Calculated properties

Formula  System  Theory  Remark  Result
monoclinic HfO2  Sn_Hf–Si_Hf pair, charge +1, spin 1/2, about C1 symmetry, nucleus: Hf with 7 O at 2.02 to 2.31 Å, 2.14 Å from the atom with the most spin  PBEsol on HSE06 geometries  the isotropic part lacks core polarization  ¹⁷⁷Hf Fermi contact hyperfine interaction -12.3 MHz; ¹⁷⁷Hf dipolar HFC A_dip (A∥ = A_iso + 2A_dip) -0.16 MHz
(0001)-oriented beta-Si3N4 with surface concentrations of 6.0 NH2/nm2 and 6.0 NH/nm2  reaction Ta-N-H* + Si2Cl6 → Ta-N-Si(SiCl3)Cl2* + HCl (next cycle's ligand exchange; following N-H* + TaCl5 → N-TaCl4* + HCl and then N-TaCl4* + NH3 → N-TaCl3(NH2)* + HCl and then N-TaCl3(NH2)* + NH3 → N-TaCl2(NH2)2* + HCl and then N-TaCl2(NH2)2* + NH3 → N-TaCl(NH2)3* + HCl and then N-TaCl(NH2)3* + NH3 → N-Ta(NH2)4* + HCl; the grafted Ta is bonded to one NH of the surface; SiCl3 = trichlorosilyl), 1.50 nm² supercell  HSE06-D3(BJ)//r2SCAN+rVV10  not checked against measurements; other bonds change too  overall reaction energy ΔE (isolated reactants → isolated products) -0.54 eV; reaction energy from isolated reactants to adsorbed products (before desorption) -1.61 eV; gaseous product desorption energy 1.08 eV
4H-SiC  Tc_Si defect, 4H polytype, charge 0, spin 1/2, on the quasi-cubic site of Si, about C1 symmetry, nucleus: Si with 4 C at 1.87 to 1.89 Å, 3.1 Å from the atom with the most spin  DD-PBE0 on HSE06 geometries  the isotropic part lacks core polarization  ²⁹Si Fermi contact term -18.5 MHz; axial spin-dipolar term b of the ²⁹Si A-tensor (A∥ = a_iso + 2b) -1.95 MHz
elementary step SiF3CH3* + * → CH3* + SiF3* on Pt(111)  -  harmonic transition-state theory on r2SCAN+rVV10//rev-vdW-DF2  the same calculation in rev-vdW-DF2 missed its lab check on barriers  log10 of the forward rate coefficient in s⁻¹ at 200 °C 0.6; log10 of the forward rate coefficient in s⁻¹ at 300 °C 2.4; log10 of the forward rate coefficient in s⁻¹ at 400 °C 3.8; base-10 logarithm of the per-site reverse rate constant in s⁻¹ at 300 °C and unit coverages -6.1; log10 of the reactive sticking coefficient at 300 °C -9.4
the aqueous half-reaction [Ce(NO3)(H2O)8]³⁺ + e⁻ ⇌ [Ce(NO3)(H2O)7]²⁺ + H2O  ligand, in any protonation state: nitrate  PBE0-D3(BJ)/SMD//B3LYP-D4 with 12 explicit outer waters  the method's mean absolute error on like measurements is 0.19 V  standard reduction potential on the SHE scale 2.49 V
O on As's site near the interface of Al2O3 on As-terminated In0.5Ga0.5As(001)  4.4 Å into the In0.5Ga0.5As from interface 1, the upper As-terminated (001) face of In0.5Ga0.5As against Al2O3, at a site bonded to 2 Ga + 2 In  TASK  one site in one model; includes a wider rearrangement of the stack; the same calculation in HSE06 missed its lab check  disproportionation energy U_eff for 2 D^q → D^(q+1) + D^(q−1), q = 0 -0.39 eV
Sc-substituted InSb (F-43m, 3.12% Sc occupancy on the In site, 4.5×10²⁰ cm⁻³)  regular array of uncharged dopant atoms, r2SCAN+rVV10-optimized cell of the undoped host, spin-orbit effects omitted  HSE06 on r2SCAN geometries  not checked against measurements  v_doped/v_undoped (conduction band velocity, supercell folding corrected, at the filling level for one electron per dopant) 0.92; spectral weight retained by the unfolded CB at the energy that one electron per dopant would fill it to 90 %; fraction of conduction-band weight on scandium at the level one electron per dopant would fill to 4.6 %; projected weight of the undoped conduction band on the atom to be replaced, at the level one electron per dopant would reach 1.7 %
rutile TiO2  Tc_Ti defect, charge +3, atom: O with 1 Tc at 1.80 Å and 2 Ti at 2.14 Å, 1.8 Å from the defect  r2SCAN meta-GGA  -  net Bader charge on O in the ground state -0.97 e; change in O Bader charge relative to the perfect crystal 0.20 e
rock-salt ZnO co-doped with 25 at.% Li and 25 at.% Ga (cation basis)  relaxed lattice parameters and positions (zero stress), one Zn24Li12Ga12O48 SQS, no configurational averaging  r2SCAN+rVV10  -  mean qB(Zn) 1.33 e; mean qB(Ga) 1.96 e; mean qB(Li) 0.90 e; mean qB(O) -1.38 e
the gas-phase insertion VOCl3 + SiF2 → VO(SiClF2)Cl2  -  PW6B95-D3(BJ)//ωB97X-D3(BJ)  the same calculation in ωB97M-V missed its lab check on transition metals' reaction enthalpies; a species has a lower, rearranged form  H(products) − H(reactants) at 298 K -116.2 kJ/mol
gas-phase HI activation by IrCl(CO)2 through oxidative addition to yield IrHClI(CO)2  -  CCSD(T)//ωB97X-D3(BJ)  the same calculation in ωB97M-V missed its lab check on transition metals' reaction enthalpies  H(products) − H(reactants) at 298 K -124.1 kJ/mol
the reaction Mo((CH3)3CN)2(N(CH3)2)* → Mo((CH3)3CN)(N(CH3)2)* + (CH3)3CN* on Mo/Si-terminated tetragonal MoSi2(110)  -  r2SCAN+rVV10//rev-vdW-DF2  the same calculation in rev-vdW-DF2 missed its lab check; the saddle has no imaginary mode on a rigid slab  reaction barrier measured from the adsorbed reactant 0.66 eV